Relaxed structures from a DFT study of the reaction O-H* + Al(iBu)3 → O-Al(iBu)2* + isobutane (first ligand exchange) on hydroxylated α-Al2O3(0001), with 15.3 bridging OH per nm²

They can include metastable forms, forms that only their symmetry keeps from distorting, and reference structures, such as a clean host or a free molecule. Many lattices were held, and may come from another functional. Learned potentials proposed many of the starting structures, and made any amorphous part.

A free molecule (1 Al, 12 C and 27 H atoms), relaxed in r2SCAN+rVV10:
40
pbc="F F F"
Al 0.125 -0.46 -0.173
C 1.969 -0.264 2.451
C 2.657 0.104 1.137
C 4.169 -0.07 1.257
C 2.069 -0.719 -0.022
H 2.364 0.308 3.296
H 0.887 -0.072 2.414
H 2.107 -1.328 2.67
H 2.455 1.168 0.942
H 4.671 0.21 0.327
H 4.414 -1.117 1.464
H 4.585 0.539 2.066
H 2.312 -1.78 0.135
H 2.575 -0.442 -0.959
C -2.78 -1.172 1.338
C -2.591 -1.652 -0.099
C -3.498 -2.848 -0.38
C -1.114 -1.971 -0.369
H -2.191 -0.27 1.543
H -3.826 -0.936 1.555
H -2.46 -1.948 2.042
H -2.898 -0.834 -0.768
H -4.553 -2.609 -0.206
H -3.392 -3.187 -1.414
H -3.233 -3.687 0.272
H -1 -2.379 -1.387
H -0.797 -2.795 0.29
C 0.002 1.493 -2.648
C 0.169 2.201 -1.304
C -0.35 3.634 -1.392
C -0.524 1.4 -0.187
H 0.476 2.043 -3.466
H 0.452 0.488 -2.642
H -1.06 1.377 -2.891
H 1.246 2.244 -1.082
H -0.22 4.156 -0.441
H 0.169 4.207 -2.168
H -1.419 3.635 -1.629
H -0.357 1.897 0.779
H -1.612 1.434 -0.351

A slab (50 Al, 12 C, 48 H and 84 O atoms), relaxed in r2SCAN+rVV10 with the first 35 atoms held:
194
Lattice="12.5758 0 0 -6.2879 10.891 0 0 0 25" pbc="T T F"
Al 0.001 0 6
Al 8.085 1.556 6
Al 3.594 3.112 6
Al -0.897 4.668 6
Al 7.187 6.224 6
Al 2.696 7.78 6
Al -1.796 9.335 6
O 11.002 0.59 6.137
O 1.299 1.069 6.137
O 3.871 1.453 6.137
O 6.511 2.146 6.137
O 9.383 2.625 6.137
O -0.621 3.009 6.137
O 2.019 3.702 6.137
O 4.892 4.181 6.137
O 7.464 4.565 6.137
O -2.472 5.258 6.137
O 0.401 5.737 6.137
O 2.972 6.121 6.137
O 5.612 6.814 6.137
O -4.091 7.293 6.137
O -1.519 7.677 6.137
O 1.121 8.369 6.137
O 3.994 8.848 6.137
O 6.565 9.233 6.137
O -3.37 9.925 6.137
O -0.498 10.404 6.137
O 2.074 10.788 6.137
Al 5.39 1.038 7.002
Al 0.899 2.594 7.002
Al 8.984 4.149 7.002
Al 4.492 5.705 7.002
Al 0.001 7.261 7.002
Al -4.49 8.817 7.002
Al 3.594 10.373 7.002
Al 2.695 0.517 7.278
Al 10.778 2.073 7.28
Al 6.291 3.629 7.276
Al 1.796 5.192 7.278
Al -2.693 6.743 7.278
Al 5.388 8.299 7.278
Al 0.9 9.853 7.281
O 4.273 0.067 8.282
O 6.785 0.559 8.277
O 9.598 0.934 8.278
O -0.216 1.627 8.285
O 2.294 2.116 8.278
O 5.104 2.484 8.275
O 7.87 3.177 8.282
O 10.386 3.665 8.281
O 0.612 4.042 8.281
O 3.375 4.732 8.273
O 5.892 5.225 8.272
O 8.702 5.595 8.275
O -1.111 6.289 8.281
O 1.4 6.782 8.281
O 4.212 7.157 8.272
O 6.972 7.846 8.275
O -3.094 8.339 8.271
O -0.283 8.712 8.275
O 2.48 9.405 8.279
O 4.99 9.896 8.275
O -4.776 10.27 8.277
Al 3.594 3.114 9.13
Al -0.899 4.669 9.15
Al 7.191 6.223 9.142
Al 8.086 1.551 9.156
Al 2.702 7.789 9.173
Al -1.794 9.329 9.151
Al 6.283 10.889 9.151
Al 5.387 1.031 9.607
Al 0.892 2.59 9.604
Al 8.98 4.143 9.609
Al 4.503 5.712 9.591
Al 0.006 7.267 9.612
Al -4.497 8.817 9.601
Al 3.586 10.372 9.617
O 4.706 4.064 10.436
O 2.997 6.355 10.432
O 8.304 7.182 10.444
O -1.526 7.901 10.447
O 8.355 0.13 10.461
O 11.184 0.485 10.464
O 1.105 0.963 10.47
O 3.848 1.673 10.461
O 6.688 2.034 10.462
O 9.198 2.522 10.474
O -0.598 3.232 10.507
O 2.177 3.597 10.475
O 7.456 4.788 10.46
O -2.28 5.132 10.454
O 0.225 5.616 10.473
O 5.802 6.7 10.456
O 1.311 8.252 10.464
O 3.801 8.744 10.468
O 6.559 9.458 10.45
O -3.19 9.808 10.46
O -0.69 10.297 10.465
Al 1.848 5.26 11.333
Al 2.679 0.499 11.373
Al 10.78 2.07 11.406
Al 6.281 3.627 11.372
Al -2.694 6.738 11.366
Al 5.382 8.306 11.387
Al 0.906 9.846 11.389
Al 8.054 1.578 11.73
Al 3.572 3.101 11.675
Al -0.906 4.684 11.719
Al 7.175 6.25 11.699
Al -1.82 9.36 11.724
Al 6.248 10.877 11.721
Al 2.675 7.773 11.793
O 3.188 4.622 12.53
O 8.704 5.759 12.546
O -0.28 8.873 12.544
O -4.768 10.443 12.549
O 4.041 0.007 12.613
O 6.921 0.448 12.599
H 4.809 0.606 12.648
O 9.6 1.123 12.573
O 2.364 2.055 12.611
O 5.096 2.663 12.555
O 7.638 3.118 12.612
O -2.011 3.561 12.621
H 8.386 3.741 12.638
H 4.001 5.14 12.583
O 5.991 5.153 12.599
O -1.316 6.223 12.559
O 1.628 6.611 12.626
H -0.609 6.894 12.568
O 4.252 7.446 12.612
O 6.785 7.773 12.589
O -2.947 8.221 12.598
H 7.543 8.381 12.62
O 2.263 9.332 12.611
O 5.112 9.786 12.574
H 3.036 9.923 12.646
O -0.431 1.5 12.65
H 0.428 1.944 12.662
O 0.618 4.386 12.825
H 1.044 3.523 12.968
H 4.639 6.688 13.05
H 6.353 4.863 13.445
H -2.591 7.946 13.449
H 5.326 9.429 13.439
H 7.256 0.156 13.452
H 9.768 1.321 13.494
H 2.729 1.777 13.459
H 5.254 2.886 13.475
H -1.65 3.302 13.474
H 8.866 6.012 13.458
H -0.076 8.988 13.475
H -4.579 10.572 13.478
Al 1.271 5.713 14.106
H 7.103 6.591 14.7
H -0.86 7.073 14.717
H 2.827 3.75 14.761
H 1.274 8.6 14.77
H 7.497 4.135 15.094
C 0.076 6.849 15.243
C 2.447 4.628 15.306
H -3.135 5.794 15.333
H -1.023 9.44 15.361
H 0.841 2.434 15.621
H 5.86 4.608 15.621
H 3.355 5.204 15.558
C 0.749 8.18 15.645
H -0.196 3.867 15.727
C 7.32 6.227 15.714
C 6.933 4.752 15.805
H -3.46 7.46 15.85
C 8.811 6.416 15.983
C -0.271 9.214 16.129
H -0.239 6.341 16.168
C 0.56 3.28 16.264
H 2.578 7.254 16.393
H 0.205 10.159 16.419
H 5.413 6.964 16.457
C 1.788 4.128 16.596
H 6.74 8.127 16.601
C 6.482 7.066 16.673
C 1.816 7.969 16.718
H 7.138 4.36 16.808
H 3.119 2.449 16.922
H -3.516 6.133 17.012
H -0.811 8.829 17.002
H 2.319 8.907 16.973
H 0.085 2.87 17.161
H 1.446 4.994 17.181
C 2.76 3.332 17.465
H 1.361 7.572 17.633
H 3.635 3.936 17.725
H 6.647 6.751 17.709
H 2.297 2.986 18.396

A slab (50 Al, 12 C, 48 H and 84 O atoms), relaxed in r2SCAN+rVV10 with the first 35 atoms held:
194
Lattice="12.5758 0 0 -6.2879 10.891 0 0 0 25" pbc="T T F"
Al 0.001 0 6
Al 8.085 1.556 6
Al 3.594 3.112 6
Al -0.897 4.668 6
Al 7.187 6.224 6
Al 2.696 7.78 6
Al -1.796 9.335 6
O 11.002 0.59 6.137
O 1.299 1.069 6.137
O 3.871 1.453 6.137
O 6.511 2.146 6.137
O 9.383 2.625 6.137
O -0.621 3.009 6.137
O 2.019 3.702 6.137
O 4.892 4.181 6.137
O 7.464 4.565 6.137
O -2.472 5.258 6.137
O 0.401 5.737 6.137
O 2.972 6.121 6.137
O 5.612 6.814 6.137
O -4.091 7.293 6.137
O -1.519 7.677 6.137
O 1.121 8.369 6.137
O 3.994 8.848 6.137
O 6.565 9.233 6.137
O -3.37 9.925 6.137
O -0.498 10.404 6.137
O 2.074 10.789 6.137
Al 5.391 1.038 7.002
Al 0.899 2.594 7.002
Al 8.984 4.149 7.002
Al 4.492 5.705 7.002
Al 0.001 7.261 7.002
Al -4.491 8.817 7.002
Al 3.594 10.373 7.002
Al 2.696 0.52 7.277
Al 10.779 2.075 7.277
Al 6.289 3.631 7.278
Al 1.797 5.187 7.279
Al -2.695 6.741 7.278
Al 5.391 8.298 7.279
Al 0.899 9.856 7.278
O 4.28 0.066 8.28
O 6.788 0.559 8.277
O 9.6 0.933 8.273
O -0.213 1.623 8.278
O 2.298 2.114 8.271
O 5.107 2.486 8.275
O 7.87 3.178 8.277
O 10.38 3.671 8.273
O 0.615 4.048 8.278
O 3.374 4.737 8.285
O 5.887 5.225 8.272
O 8.699 5.599 8.275
O -1.111 6.291 8.281
O 1.398 6.786 8.282
O 4.202 7.15 8.282
O 6.972 7.847 8.274
O -3.09 8.337 8.275
O -0.279 8.71 8.283
O 2.475 9.402 8.281
O 4.993 9.896 8.272
O -4.77 10.266 8.274
Al 8.089 1.558 9.149
Al 3.597 3.105 9.147
Al -0.903 4.664 9.149
Al 7.183 6.222 9.146
Al -1.796 9.335 9.147
Al -6.282 10.889 9.15
Al 2.694 7.784 9.153
Al 5.394 1.038 9.61
Al 0.892 2.586 9.602
Al 8.976 4.15 9.608
Al 4.487 5.706 9.611
Al -0.003 7.266 9.604
Al -4.489 8.82 9.603
Al 3.601 10.379 9.604
O 8.367 0.131 10.447
O 2.205 3.575 10.446
O 5.801 6.704 10.445
O 3.818 8.736 10.439
O 11.194 0.484 10.457
O 1.121 0.961 10.457
O 3.875 1.675 10.463
O 6.698 2.037 10.461
O 9.199 2.522 10.461
O -0.619 3.244 10.454
O 4.703 4.074 10.459
O 7.456 4.788 10.456
O -2.285 5.148 10.455
O 0.22 5.655 10.482
O 2.943 6.346 10.49
O 8.294 7.186 10.451
O -1.519 7.895 10.471
O 1.304 8.243 10.498
O 6.573 9.463 10.451
O -3.175 9.814 10.456
O -0.672 10.287 10.467
Al 1.794 5.143 11.349
Al 2.707 0.516 11.391
Al 10.786 2.079 11.39
Al 6.289 3.629 11.392
Al -2.725 6.733 11.377
Al 5.416 8.31 11.378
Al 0.927 9.87 11.369
Al -0.01 0.027 11.718
Al 8.068 1.584 11.72
Al 3.575 3.135 11.717
Al -0.921 4.694 11.721
Al 7.149 6.243 11.715
Al 2.739 7.809 11.726
Al -1.808 9.345 11.708
O 0.633 4.287 12.544
O 4.267 7.334 12.507
O 6.924 0.441 12.574
H 4.835 0.598 12.644
O 9.607 1.105 12.563
O -0.412 1.551 12.605
O 2.446 2.007 12.596
H 0.341 2.166 12.639
O 5.106 2.667 12.571
O 7.653 3.097 12.624
O -2.045 3.558 12.59
O 3.144 4.684 12.574
O 6.017 5.117 12.587
H 3.901 5.295 12.595
O 8.682 5.76 12.552
O -1.396 6.193 12.631
O 6.776 7.774 12.607
O -2.952 8.231 12.584
H 7.537 8.38 12.634
O -0.25 8.833 12.598
O 2.311 9.352 12.559
O 5.143 9.792 12.58
H 3.052 9.983 12.611
O -4.756 10.442 12.558
O -2.199 10.862 12.62
H 8.402 3.719 12.656
H -0.768 6.917 12.713
H 0.852 7.436 12.835
O 1.615 6.816 12.898
H 4.45 7.367 13.449
H 5.45 9.5 13.443
H 7.222 0.222 13.463
H 9.782 1.328 13.479
H 2.792 1.758 13.457
H 5.279 2.904 13.484
H -1.705 3.309 13.455
H 0.833 4.496 13.466
H 6.35 4.883 13.458
H 8.875 5.965 13.467
H -2.671 7.988 13.47
H -0.159 9.195 13.488
H -4.591 10.664 13.475
H 4.25 5.848 14.537
H -1.012 4.841 14.632
H 1.526 9.789 14.564
Al 1.807 6.571 14.847
H -0.353 2.432 14.993
H 1.511 3.971 15.073
H -0.295 8.001 15.167
H -0.846 10.402 15.214
C 3.761 6.453 15.312
H 4.275 7.435 15.304
C 0.978 4.843 15.495
C -0.533 4.536 15.572
C 0.72 8.091 15.599
C 1.152 9.567 15.573
H 10.696 2.827 15.816
C -0.803 3.043 15.784
H 6.603 0.682 15.862
H 5.949 4.85 15.946
C 0.001 10.522 15.903
H 3.18 9.186 16.254
H 1.353 4.856 16.535
H -1.125 6.41 16.52
C 2.327 9.818 16.513
H 2.651 10.864 16.479
H -0.377 2.711 16.737
H 3.596 4.81 16.687
H -2.291 5.094 16.725
C -1.223 5.335 16.675
C 4.111 5.781 16.651
H 6.179 6.438 16.692
H 0.557 7.818 16.656
C 5.611 5.503 16.76
H -0.376 10.326 16.913
H 2.048 9.588 17.548
H 5.873 5.018 17.706
H -0.785 5.098 17.652
C 3.64 6.604 17.846
H 2.564 6.8 17.803
H 4.148 7.576 17.863
H 3.856 6.099 18.792

A slab (50 Al, 12 C, 48 H and 84 O atoms), relaxed in r2SCAN+rVV10 with the first 35 atoms held:
194
Lattice="12.5758 0 0 -6.2879 10.891 0 0 0 25" pbc="T T F"
Al 0.001 0 6
Al 8.085 1.556 6
Al 3.594 3.112 6
Al -0.897 4.668 6
Al 7.187 6.224 6
Al 2.696 7.78 6
Al -1.796 9.335 6
O 11.002 0.59 6.137
O 1.299 1.069 6.137
O 3.871 1.453 6.137
O 6.511 2.146 6.137
O 9.383 2.625 6.137
O -0.621 3.009 6.137
O 2.019 3.702 6.137
O 4.892 4.181 6.137
O 7.464 4.565 6.137
O -2.472 5.258 6.137
O 0.401 5.737 6.137
O 2.972 6.121 6.137
O 5.612 6.814 6.137
O -4.091 7.293 6.137
O -1.519 7.677 6.137
O 1.121 8.369 6.137
O 3.994 8.848 6.137
O 6.565 9.233 6.137
O -3.37 9.925 6.137
O -0.498 10.404 6.137
O 2.074 10.789 6.137
Al 5.391 1.038 7.002
Al 0.899 2.594 7.002
Al 8.984 4.149 7.002
Al 4.492 5.705 7.002
Al 0.001 7.261 7.002
Al -4.491 8.817 7.002
Al 3.594 10.373 7.002
Al 2.696 0.519 7.278
Al 10.78 2.075 7.278
Al 6.289 3.631 7.279
Al 1.797 5.187 7.279
Al -2.695 6.741 7.278
Al 5.391 8.299 7.279
Al 0.9 9.856 7.278
O 4.28 0.065 8.28
O 6.789 0.558 8.278
O 9.599 0.932 8.275
O -0.213 1.624 8.277
O 2.298 2.114 8.271
O 5.108 2.486 8.276
O 7.869 3.178 8.278
O 10.38 3.67 8.273
O 0.615 4.049 8.278
O 3.376 4.737 8.283
O 5.887 5.226 8.272
O 8.699 5.599 8.275
O -1.111 6.291 8.28
O 1.399 6.786 8.281
O 4.203 7.152 8.281
O 6.971 7.847 8.274
O -3.091 8.337 8.275
O -0.28 8.71 8.283
O 2.475 9.402 8.281
O 4.993 9.897 8.273
O -4.771 10.267 8.274
Al 3.597 3.106 9.147
Al -0.903 4.664 9.149
Al 7.184 6.222 9.147
Al 2.695 7.784 9.15
Al -1.797 9.334 9.147
Al 0.006 0.001 9.15
Al 8.088 1.557 9.151
Al 5.392 1.036 9.61
Al 0.894 2.59 9.604
Al 8.977 4.15 9.609
Al 4.489 5.705 9.609
Al -0.003 7.265 9.603
Al -4.49 8.819 9.603
Al 3.601 10.381 9.604
O 2.208 3.58 10.446
O 5.801 6.704 10.447
O 3.818 8.742 10.442
O 8.366 0.126 10.453
O 11.193 0.485 10.459
O 1.12 0.964 10.459
O 3.874 1.674 10.462
O 6.697 2.031 10.464
O 9.198 2.52 10.462
O -0.62 3.244 10.454
O 4.706 4.073 10.457
O 7.456 4.787 10.456
O -2.284 5.148 10.454
O 0.22 5.657 10.479
O 2.95 6.348 10.484
O 8.293 7.185 10.451
O -1.523 7.893 10.467
O 1.307 8.242 10.496
O 6.572 9.465 10.451
O -3.178 9.813 10.457
O -0.673 10.287 10.467
Al 2.705 0.516 11.393
Al 10.786 2.083 11.393
Al 6.289 3.627 11.389
Al 1.799 5.153 11.355
Al -2.726 6.729 11.376
Al 5.417 8.312 11.377
Al 0.924 9.862 11.371
Al -0.013 0.029 11.72
Al 8.066 1.578 11.723
Al 3.576 3.136 11.716
Al -0.915 4.698 11.722
Al 7.148 6.242 11.716
Al 2.744 7.81 11.72
Al -1.811 9.343 11.706
O 0.64 4.285 12.535
O 8.681 5.758 12.55
O 4.269 7.336 12.507
O 6.93 0.428 12.589
O 9.607 1.107 12.564
O -0.415 1.554 12.61
O 2.447 2.009 12.596
H 0.342 2.164 12.637
O 5.108 2.662 12.567
O 7.654 3.095 12.622
O -2.045 3.567 12.59
O 3.159 4.687 12.574
O 6.02 5.113 12.593
H 3.92 5.292 12.597
O -1.396 6.193 12.633
O 6.777 7.774 12.606
O -2.955 8.228 12.583
H 7.539 8.378 12.635
O -0.254 8.818 12.584
O 2.299 9.336 12.585
O 5.143 9.792 12.585
H 3.043 9.963 12.639
O -4.76 10.446 12.563
O -2.201 10.859 12.618
H 4.832 0.594 12.651
H 8.404 3.715 12.651
H -0.786 6.934 12.716
H 0.852 7.379 12.815
O 1.624 6.771 12.856
H 4.442 7.413 13.448
H 5.467 9.5 13.441
H 7.263 0.182 13.458
H 9.782 1.337 13.478
H 2.786 1.765 13.462
H 5.278 2.901 13.48
H -1.713 3.341 13.464
H 0.852 4.463 13.469
H 6.374 4.863 13.451
H 8.879 5.96 13.465
H -2.68 7.993 13.473
H -0.162 9.171 13.477
H -4.606 10.687 13.478
H -0.14 3.155 14.587
H 4.316 6.022 14.574
H 1.169 9.534 14.684
Al 1.787 6.38 14.776
H -0.5 7.518 14.97
H 2.152 3.844 15.116
H -1.368 5.263 15.079
H -1.319 9.851 15.082
C 3.714 6.543 15.333
H 4.06 7.595 15.331
C 1.324 4.51 15.411
C 0.042 3.67 15.541
C 0.444 7.68 15.52
C 0.708 9.193 15.626
H 5.911 0.179 15.949
C -1.18 4.526 15.866
C -0.574 9.993 15.875
H -2.081 3.912 15.99
H 6.169 5.478 16.021
H 1.074 1.931 16.344
H 1.586 4.793 16.45
H 0.203 7.317 16.533
H 2.686 9.019 16.508
H -0.674 1.919 16.64
C 0.211 2.562 16.581
H 3.848 4.862 16.66
C 4.141 5.922 16.677
C 1.733 9.511 16.71
H -1.025 5.072 16.803
H -1.037 9.671 16.815
H 1.912 10.589 16.785
C 5.659 5.974 16.854
H 6.004 7.014 16.877
H 0.382 2.992 17.574
H 1.379 9.162 17.686
H 5.983 5.492 17.783
H 2.371 6.57 17.782
C 3.461 6.57 17.879
H 3.779 7.612 17.986
H 3.718 6.049 18.806

A slab (50 Al, 12 C, 48 H and 84 O atoms), relaxed in r2SCAN+rVV10 with the first 35 atoms held:
194
Lattice="12.5758 0 0 -6.2879 10.891 0 0 0 25" pbc="T T F"
Al 0.001 0 6
Al 8.085 1.556 6
Al 3.594 3.112 6
Al -0.897 4.668 6
Al 7.187 6.224 6
Al 2.696 7.78 6
Al -1.796 9.335 6
O 11.002 0.59 6.137
O 1.299 1.069 6.137
O 3.871 1.453 6.137
O 6.511 2.146 6.137
O 9.383 2.625 6.137
O -0.621 3.009 6.137
O 2.019 3.702 6.137
O 4.892 4.181 6.137
O 7.464 4.565 6.137
O -2.472 5.258 6.137
O 0.401 5.737 6.137
O 2.972 6.121 6.137
O 5.612 6.814 6.137
O -4.091 7.293 6.137
O -1.519 7.677 6.137
O 1.121 8.369 6.137
O 3.994 8.848 6.137
O 6.565 9.233 6.137
O -3.37 9.925 6.137
O -0.498 10.404 6.137
O 2.074 10.789 6.137
Al 5.391 1.038 7.002
Al 0.899 2.594 7.002
Al 8.984 4.149 7.002
Al 4.492 5.705 7.002
Al 0.001 7.261 7.002
Al -4.491 8.817 7.002
Al 3.594 10.373 7.002
Al 2.695 0.518 7.28
Al 10.78 2.074 7.279
Al 6.29 3.631 7.278
Al 1.797 5.187 7.277
Al -2.695 6.742 7.276
Al 5.391 8.299 7.28
Al 0.9 9.855 7.277
O 4.277 0.069 8.277
O 6.788 0.558 8.273
O 9.6 0.93 8.277
O -0.213 1.623 8.279
O 2.296 2.122 8.285
O 5.11 2.491 8.279
O 7.871 3.177 8.276
O 10.381 3.669 8.272
O 0.621 4.044 8.284
O 3.377 4.731 8.282
O 5.887 5.223 8.278
O 8.699 5.598 8.274
O -1.116 6.29 8.272
O 1.399 6.781 8.275
O 4.205 7.151 8.28
O 6.971 7.846 8.277
O -3.094 8.339 8.273
O -0.283 8.711 8.275
O 2.479 9.401 8.275
O 4.992 9.893 8.276
O -4.774 10.27 8.277
Al 3.602 3.112 9.148
Al -0.904 4.666 9.143
Al 7.189 6.222 9.15
Al 2.693 7.782 9.148
Al -1.798 9.335 9.147
Al 0.002 0 9.152
Al 8.089 1.552 9.151
Al 5.395 1.033 9.607
Al 0.898 2.597 9.614
Al 8.978 4.145 9.606
Al 4.493 5.708 9.607
Al -0.008 7.27 9.598
Al -4.494 8.816 9.606
Al 3.594 10.37 9.609
O 3.864 1.677 10.449
O 0.195 5.633 10.439
O 8.363 0.115 10.46
O 11.191 0.475 10.463
O 1.117 0.969 10.467
O 6.705 2.032 10.45
O 9.202 2.515 10.461
O -0.626 3.233 10.454
O 2.22 3.606 10.505
O 4.692 4.088 10.486
O 7.461 4.786 10.456
O -2.293 5.14 10.458
O 2.968 6.316 10.472
O 5.805 6.7 10.453
O 8.299 7.184 10.457
O -1.524 7.901 10.453
O 1.311 8.249 10.457
O 3.808 8.732 10.452
O 6.567 9.459 10.458
O -3.186 9.811 10.457
O -0.68 10.292 10.458
Al 1.744 5.203 11.343
Al 2.697 0.509 11.383
Al 10.783 2.069 11.389
Al 6.305 3.625 11.383
Al -2.698 6.739 11.38
Al 5.4 8.295 11.384
Al 0.907 9.844 11.391
Al 12.556 0.014 11.725
Al 8.068 1.569 11.719
Al 3.598 3.102 11.716
Al -0.93 4.682 11.712
Al 7.166 6.241 11.718
Al 2.693 7.793 11.716
Al -1.815 9.345 11.711
O 5.149 2.636 12.511
O 0.639 4.232 12.52
O 4.24 7.307 12.519
O 6.935 0.436 12.59
H 4.841 0.589 12.598
O 9.609 1.098 12.563
O -0.419 1.54 12.62
O 2.473 2.002 12.628
H 0.34 2.149 12.639
O 7.67 3.094 12.617
O -2.035 3.552 12.612
O 6.034 5.11 12.598
O 8.707 5.763 12.557
O -1.327 6.212 12.596
O 1.564 6.641 12.558
H -0.58 6.836 12.629
O 6.769 7.763 12.616
O -2.947 8.222 12.596
H 7.525 8.375 12.65
O -0.276 8.868 12.563
O 2.272 9.302 12.623
O 5.136 9.774 12.594
O -4.762 10.443 12.564
O -2.21 10.874 12.598
H 8.426 3.707 12.651
H 4.015 5.231 12.718
H 3.024 9.919 12.666
O 3.278 4.588 12.862
H 2.864 1.682 13.448
H 5.29 2.851 13.437
H -1.653 3.273 13.45
H 6.386 4.829 13.448
H -2.575 7.947 13.438
H 7.263 0.201 13.462
H 9.773 1.336 13.477
H 0.802 4.341 13.462
H 8.874 5.999 13.47
H 1.776 6.448 13.474
H 4.409 7.448 13.453
H -0.114 9.126 13.472
H 5.469 9.491 13.45
H -4.603 10.681 13.479
H 4.788 1.303 14.511
H 3.089 7.023 14.724
H 0.821 3.098 14.774
Al 3.205 4.398 14.813
H -0.684 5.414 14.82
H 5.692 3.716 15.064
H 7.099 1.829 15.228
H 4.677 6.435 15.158
H 0.722 6.384 15.283
C 3.598 6.295 15.375
C 4.945 1.738 15.504
C 4.757 3.272 15.46
C 1.449 3.659 15.485
C -0.059 5.717 15.667
H 6.53 0.286 15.916
C 6.374 1.374 15.912
H 2.915 1.162 16.072
H 1.837 2.853 16.127
H -1.231 3.272 16.187
H 3.377 8.893 16.223
H -0.689 6.31 16.339
C 3.943 1.056 16.431
C 0.536 4.511 16.386
H 4.79 3.612 16.509
H -2.133 10.875 16.511
C 3.356 6.797 16.809
H 4.93 8.289 16.821
H 6.594 1.741 16.921
C -0.589 3.666 16.986
H 2.272 6.799 16.99
C 3.844 8.239 16.968
H 1.144 4.889 17.221
H 3.986 1.483 17.439
H -0.19 2.809 17.536
H -1.221 4.246 17.666
H 5.075 5.806 17.685
H 3.567 4.899 17.862
C 3.998 5.905 17.865
H 3.621 8.642 17.961
H 3.865 6.321 18.869
